Computed values

formula, symmetry, case, theory, γ_surf [J m⁻²]
(001)-oriented tetragonal FeCo₆ surface, I4/mmm, -, DFT-r2SCAN, 2.61
(100)-oriented monoclinic Ge₃TeSe₂ surface, Cm, -, r²SCAN+D4, 0.32
(001)-oriented orthorhombic Sc₅Te₂ surface, Cmcm, -, r²SCAN+rVV10, 1.05
Fe3Co4Al, P4/mmm, (113) surface, DFT-r2SCAN, 2.80
Tc3CoRu9, Pm, (101) surface, DFT-r2SCAN, 2.66
(001)-oriented orthorhombic ZrTa₂C₂ surface, Immm, -, r²SCAN+rVV10, 3.07
Ta4Nb4Ru, C2/m, (40-3) surface, DFT-r2SCAN, 2.54
(130)-oriented orthorhombic Zr₂V₃Si₄ surface, Pnma, -, DFT-r2SCAN, 2.45
NbSe5, C2/m, (20-1) surface, rev-vdW-DF2, 0.28
(101̄0)-oriented hexagonal Cu₃Ga surface, P6₃/mmc, -, DFT-r2SCAN, 1.25
(102)-oriented orthorhombic HfCrSi surface, Pnma, -, DFT-r2SCAN, 2.34
LuGa(BO3)2, R-3, (10-14) surface, DFT-r2SCAN, 0.91